Relaxed structures from a DFT study of a free-standing (100) film of 6 cation layers cut from cubic (fluorite, Fm-3m) CeO2; with 1 HF taken up on each face per 29 Å² cell

They can include metastable forms, forms that only their symmetry keeps from distorting, and reference structures, such as a clean host or a free molecule. Many lattices were held, and may come from another functional. Learned potentials proposed many of the starting structures, and made any amorphous part.

A film (12 Ce, 2 F, 2 H and 24 O atoms), relaxed in r2SCAN+rVV10:
40
Lattice="5.4268 0 0 0 5.4268 0 0 0 30.7" pbc="T T F"
H 2.919 0.358 6.995
F 1.702 4.445 7.328
O 3.617 0.935 7.35
O 0.886 1.791 7.603
Ce 0.018 0.146 8.567
Ce 2.555 2.638 8.571
O 4.035 4.103 9.684
O 1.394 1.296 10.027
O 4.097 1.401 9.972
O 1.32 4.022 9.955
Ce 5.419 2.715 11.281
Ce 2.729 5.395 11.272
O 1.363 4.063 12.649
O 4.074 4.053 12.566
O 1.355 1.349 12.67
O 4.068 1.336 12.655
Ce 2.708 2.69 13.993
Ce 0.01 5.423 13.994
O 1.359 4.054 15.348
O 4.072 4.058 15.317
O 1.359 1.341 15.383
O 4.072 1.345 15.352
Ce 5.421 2.709 16.707
Ce 2.723 5.403 16.707
O 1.355 4.063 18.045
O 4.069 4.051 18.031
O 1.361 1.347 18.134
O 4.076 1.337 18.051
Ce 0.016 0.006 19.428
Ce 2.705 2.686 19.419
O 4.034 1.38 20.745
O 1.383 4.001 20.728
O 4.107 4.106 20.673
O 1.322 1.299 21.017
Ce 5.268 2.764 22.129
Ce 2.731 5.257 22.133
O 3.6 3.612 23.097
O 0.904 4.467 23.35
F 4.415 0.958 23.373
H 0.206 5.044 23.705

A film (12 Ce, 2 F, 2 H and 24 O atoms), relaxed in r2SCAN+rVV10:
40
Lattice="5.4268 0 0 0 5.4268 0 0 0 30.9" pbc="T T F"
H 2.182 0.325 7.012
F 1.053 3.704 7.469
O 1.711 0.962 7.567
O 3.858 4.219 7.697
Ce 2.676 2.794 8.745
Ce 5.391 5.288 8.731
O 4.071 1.353 9.861
O 1.349 4.109 10.07
O 1.338 1.41 10.181
O 4.072 4.059 10.25
Ce 2.696 0.029 11.449
Ce 5.424 2.709 11.469
O 4.054 1.367 12.733
O 1.35 4.082 12.784
O 1.345 1.364 12.869
O 4.058 4.084 12.884
Ce 5.416 0.003 14.177
Ce 2.702 2.732 14.176
O 4.059 1.369 15.49
O 1.345 4.08 15.507
O 1.345 1.367 15.582
O 4.059 4.081 15.556
Ce 2.709 0.002 16.891
Ce 5.408 2.731 16.891
O 4.062 1.361 18.216
O 1.342 4.086 18.217
O 4.056 4.075 18.236
O 1.346 1.37 18.328
Ce 0.001 0.025 19.613
Ce 2.693 2.711 19.603
O 4.022 1.4 20.921
O 1.369 4.023 20.906
O 4.094 4.128 20.864
O 1.308 1.32 21.21
Ce 5.254 2.783 22.315
Ce 2.716 5.276 22.319
O 3.584 3.629 23.283
O 0.889 4.485 23.534
F 4.4 0.976 23.558
H 0.191 5.063 23.888
